Simulation summary

Calculations on a recoiling Sb atom in AlSb in F-43m (bonded to 4 Al, 144-atom cell at 0 K, kicked about 3° off [100], 52° from pointing at a bonded neighbour, on a line that passes 2.0 Å from the Al atom 4.7 Å ahead, one trajectory after a recoil of 13.1 eV) with HSE06 on r²SCAN geometries (remark: not checked against measurements) yield a maximum potential energy along the trajectory relative to the perfect crystal of 11.23 eV. With DFT-r2SCAN, we obtain for the Ni_Cu-B_i pair in cubic Cu in Fm3̄m, cubic (108-site supercell, 1.84 Å apart, sharing 4 host neighbours, B beside 5 Cu) an atomic magnetic moment of nickel of 0.00 μ_B and an atomic magnetic moment of boron of 0.00 μ_B.